Computed values

| formula | system | method | remark | electronic contribution to the permittivity along a | high-frequency dielectric constant along b | high-frequency dielectric constant along c |
|---|---|---|---|---|---|---|
| anatase TiO2 with 2 Zr for Ti in 8 formula units | one quasi-random cell, stress-free, space group P-1, the ideal anatase cell's axes a ≤ b | PBEsol on r²SCAN+rVV10 geometries | this method missed its lab check | 6.23 | 6.16 | 5.64 |
| rutile TiO2 with 2 Al for Ti and 1 O vacancy in 8 formula units | lowest arrangement found, (110) film at +2% biaxial strain, space group Cm, the ideal rutile cell's axes a ≤ b | PBEsol | the same calculation in PBEsol on the r2SCAN+rVV10 structure missed its lab check | 5.61 | 5.61 | 6.33 |
| perovskite SrTiO3 | (110) film clamped to the lattice of SrRuO3, space group Cc, pseudocubic axes a ≤ b | PBEsol on r²SCAN+rVV10 geometries | this method missed its lab check; its symmetry isn't settled | 6.22 | 6.22 | 6.11 |
| perovskite-phase BaTiO3 with Hf occupying 6 of the Ti sites in 8 formula units | one quasi-random cell, stress-free, space group Pmc21, pseudocubic axes a ≤ b ≤ c | LDA | the same calculation in PBEsol on the r2SCAN+rVV10 structure missed its lab check; its symmetry isn't settled | 5.06 | 5.07 | 4.91 |